Computed values

Formula; Symmetry; System; Method; Remark; Result
CaNi7Pt56; Fm-3m; (111) surface; r2SCAN; on the CaNi3Pt12 side of (111), with the saddle 0.17 eV below the gas; kinetic barrier to dissociative adsorption of H2O gas with the r2SCAN meta-GGA 0.00 eV
Nb2TlC; R-3m; (0001) slab; r2SCAN; on (0001), next to Tl; "kinetic barrier to dissociative adsorption of H2O gas with the r2SCAN meta-GGA 1.17 eV; kinetic barrier to dissociation of surface-bound H2O with the r2SCAN meta-GGA 1.39 eV; transition-state energy ETS for dissociative adsorption of H2O (r²SCAN) 1.17 eV; r²SCAN co-adsorption energy of adjacent H2O fragments 0.74 eV"
Zr9Sn4C6; R-3m; (0001) slab; r2SCAN; on (0001), next to Sn; "kinetic barrier to dissociative adsorption of H2O gas with the r2SCAN meta-GGA 0.40 eV; kinetic barrier to dissociation of surface-bound H2O with the r2SCAN meta-GGA 0.58 eV; transition-state energy ETS for dissociative adsorption of H2O (r²SCAN) 0.4 eV; r²SCAN co-adsorption energy of adjacent H2O fragments -0.30 eV"
Na3SrBi4OSe7; P1; (010) surface; r2SCAN; on the second side of (010), with the saddle 0.42 eV below the gas; kinetic barrier to dissociative adsorption of H2O gas with the r2SCAN meta-GGA 0.00 eV
Pt3Si; Pm-3m; (111) slab; r2SCAN; on (111), O next to Si, H to Pt; "kinetic barrier to dissociative adsorption of H2O gas with the r2SCAN meta-GGA 0.43 eV; kinetic barrier to dissociation of surface-bound H2O with the r2SCAN meta-GGA 0.95 eV; transition-state energy ETS for dissociative adsorption of H2O (r²SCAN) 0.43 eV; r²SCAN co-adsorption energy of adjacent H2O fragments -0.87 eV"
WIr; Pmma; (100) slab; r2SCAN; on the first side of (100), with the saddle 0.32 eV below the gas; kinetic barrier to dissociative adsorption of H2O gas with the r2SCAN meta-GGA 0.00 eV
tau-boride Ni21B6Sb2; -; (100) slab; r2SCAN; on (100), with the saddle 0.06 eV below the gas; kinetic barrier to dissociative adsorption of H2O gas with the r2SCAN meta-GGA 0.00 eV
Ta3Au2C2; P-3m1; (10-10) slab; r2SCAN; on (10−10), with the saddle 0.67 eV below the gas; kinetic barrier to dissociative adsorption of H2O gas with the r2SCAN meta-GGA 0.00 eV
ordered CoGe0.5Si0.5; P2_1; (101) slab; r2SCAN; on (101), O next to Si, H to Co; "kinetic barrier to dissociative adsorption of H2O gas with the r2SCAN meta-GGA 0.27 eV; kinetic barrier to dissociation of surface-bound H2O with the r2SCAN meta-GGA 0.54 eV; transition-state energy ETS for dissociative adsorption of H2O (r²SCAN) 0.27 eV; r²SCAN co-adsorption energy of adjacent H2O fragments -0.89 eV"
Co2P; Fm-3m; (110) surface; r2SCAN; on (110), with the saddle 0.33 eV below the gas; kinetic barrier to dissociative adsorption of H2O gas with the r2SCAN meta-GGA 0.00 eV
Nb6AgTe; Cmcm; (010) surface; r2SCAN; on (010), next to Ag and Nb; "kinetic barrier to dissociative adsorption of H2O gas with the r2SCAN meta-GGA 1.28 eV; kinetic barrier to dissociation of surface-bound H2O with the r2SCAN meta-GGA 1.65 eV; transition-state energy ETS for dissociative adsorption of H2O (r²SCAN) 1.28 eV; r²SCAN co-adsorption energy of adjacent H2O fragments 0.65 eV"
Hf6C2N5; C2/m; (001) slab; r2SCAN; on (001), O next to Hf, H to Hf and N; "kinetic barrier to dissociative adsorption of H2O gas with the r2SCAN meta-GGA 0.23 eV; kinetic barrier to dissociation of surface-bound H2O with the r2SCAN meta-GGA 0.56 eV; transition-state energy ETS for dissociative adsorption of H2O (r²SCAN) 0.23 eV"
NiPt6Al; Fm-3m; (111) slab; r2SCAN; on the Pt3Al side of (111), with the saddle 0.07 eV below the gas; kinetic barrier to dissociative adsorption of H2O gas with the r2SCAN meta-GGA 0.00 eV
CoRuAs; P-62m; (11-21) surface; r2SCAN; on the RuAs side of (11−21), O next to Co, H to Ru; "kinetic barrier to dissociative adsorption of H2O gas with the r2SCAN meta-GGA 0.01 eV; kinetic barrier to dissociation of surface-bound H2O with the r2SCAN meta-GGA 0.50 eV; transition-state energy ETS for dissociative adsorption of H2O (r²SCAN) 0.01 eV; r²SCAN co-adsorption energy of adjacent H2O fragments -0.55 eV"
Pt2CoGa; I4/mmm; (112) slab; r2SCAN; on (112), O next to Co, H to Pt; "kinetic barrier to dissociative adsorption of H2O gas with the r2SCAN meta-GGA 0.25 eV; kinetic barrier to dissociation of surface-bound H2O with the r2SCAN meta-GGA 0.84 eV; transition-state energy ETS for dissociative adsorption of H2O (r²SCAN) 0.25 eV; r²SCAN co-adsorption energy of adjacent H2O fragments -0.08 eV"
CuNiO2; R-3m; (01-12) surface; r2SCAN; on (01−12), with the saddle 0.21 eV below the gas; kinetic barrier to dissociative adsorption of H2O gas with the r2SCAN meta-GGA 0.00 eV
Hf8In4N5; R-3m; (0001) surface; r2SCAN; on (0001), next to In; "kinetic barrier to dissociative adsorption of H2O gas with the r2SCAN meta-GGA 0.78 eV; kinetic barrier to dissociation of surface-bound H2O with the r2SCAN meta-GGA 1.04 eV; transition-state energy ETS for dissociative adsorption of H2O (r²SCAN) 0.78 eV; r²SCAN co-adsorption energy of adjacent H2O fragments 0.00 eV"
Zr3Hg2C2; R-3m; (0001) slab; r2SCAN; on (0001), nearest to Hg; "kinetic barrier to dissociative adsorption of H2O gas with the r2SCAN meta-GGA 0.98 eV; kinetic barrier to dissociation of surface-bound H2O with the r2SCAN meta-GGA 1.28 eV; transition-state energy ETS for dissociative adsorption of H2O (r²SCAN) 0.98 eV"
L12 Ni3Ge; Pm-3m; (100) slab; r2SCAN; on the Ni side of (100), with the saddle 0.24 eV below the gas; kinetic barrier to dissociative adsorption of H2O gas with the r2SCAN meta-GGA 0.00 eV
β1-Ni3Si; -; (111) slab; r2SCAN; on (111), next to Ni; "kinetic barrier to dissociative adsorption of H2O gas with the r2SCAN meta-GGA 0.35 eV; kinetic barrier to dissociation of surface-bound H2O with the r2SCAN meta-GGA 0.80 eV; transition-state energy ETS for dissociative adsorption of H2O (r²SCAN) 0.35 eV; r²SCAN co-adsorption energy of adjacent H2O fragments -0.84 eV"
ScNiB3; P-6m2; (0001) slab; r2SCAN; on the second side of (0001), with the saddle 0.30 eV below the gas; kinetic barrier to dissociative adsorption of H2O gas with the r2SCAN meta-GGA 0.00 eV
Hf12Re3Os6Ag5; Cmmm; (100) surface; r2SCAN; on (100), O next to Ag, H to Ag and Hf; "kinetic barrier to dissociative adsorption of H2O gas with the r2SCAN meta-GGA 0.80 eV; kinetic barrier to dissociation of surface-bound H2O with the r2SCAN meta-GGA 1.08 eV; transition-state energy ETS for dissociative adsorption of H2O (r²SCAN) 0.8 eV"
Hf12Re5Os4Au5; Cmmm; (100) slab; r2SCAN; on (100), next to Au; "kinetic barrier to dissociative adsorption of H2O gas with the r2SCAN meta-GGA 1.00 eV; kinetic barrier to dissociation of surface-bound H2O with the r2SCAN meta-GGA 1.26 eV; transition-state energy ETS for dissociative adsorption of H2O (r²SCAN) 1.00 eV; r²SCAN co-adsorption energy of adjacent H2O fragments 0.46 eV"
Ga4GeAs3; P-43m; (110) surface; r2SCAN; on the GaAs side of (110), with the saddle 0.05 eV below the gas; kinetic barrier to dissociative adsorption of H2O gas with the r2SCAN meta-GGA 0.00 eV
Ni2Pt9CuZn3Al; P4/mmm; (101) slab; r2SCAN; on the NiPt5ZnAl side of (101), with the saddle 0.17 eV below the gas; kinetic barrier to dissociative adsorption of H2O gas with the r2SCAN meta-GGA 0.00 eV
LaNi3Ge3; C2/m; (113) slab; r2SCAN; on (113), with the saddle 0.30 eV below the gas; kinetic barrier to dissociative adsorption of H2O gas with the r2SCAN meta-GGA 0.00 eV
Sr4Cu3Sb4S12; P1; (100) surface; r2SCAN; on the S side of (100), O next to Sr, H to S; "kinetic barrier to dissociative adsorption of H2O gas with the r2SCAN meta-GGA 0.20 eV; kinetic barrier to dissociation of surface-bound H2O with the r2SCAN meta-GGA 0.98 eV; transition-state energy ETS for dissociative adsorption of H2O (r²SCAN) 0.2 eV; r²SCAN co-adsorption energy of adjacent H2O fragments -0.63 eV"
TlHf2S4; P21/m; (101) surface; r2SCAN; on the S side of (101), with the saddle 0.16 eV below the gas; kinetic barrier to dissociative adsorption of H2O gas with the r2SCAN meta-GGA 0.00 eV
Ta5Zn; P4/mmm; (001) slab; r2SCAN; on the Ta side of (001), with the saddle 0.55 eV below the gas; kinetic barrier to dissociative adsorption of H2O gas with the r2SCAN meta-GGA 0.00 eV
RhIrP; F-43m; (110) slab; r2SCAN; on (110), O next to Ir and Rh, H to Ir; "kinetic barrier to dissociative adsorption of H2O gas with the r2SCAN meta-GGA 0.10 eV; kinetic barrier to dissociation of surface-bound H2O with the r2SCAN meta-GGA 0.59 eV; transition-state energy ETS for dissociative adsorption of H2O (r²SCAN) 0.1 eV"
Ti13Sn8N7; R-3m; (0001) slab; r2SCAN; on the second side of (0001), next to Sn; "kinetic barrier to dissociative adsorption of H2O gas with the r2SCAN meta-GGA 1.25 eV; kinetic barrier to dissociation of surface-bound H2O with the r2SCAN meta-GGA 1.35 eV; transition-state energy ETS for dissociative adsorption of H2O (r²SCAN) 1.25 eV; r²SCAN co-adsorption energy of adjacent H2O fragments 0.71 eV"
Cr2NbO6; P4_2/mnm; (110) slab; the study of a molecule's splitting in DFT (r2SCAN, on a path from the gas that only a learned potential relaxed); on (110); kinetic barrier to dissociative adsorption of H2O gas with the r2SCAN meta-GGA 0.00 eV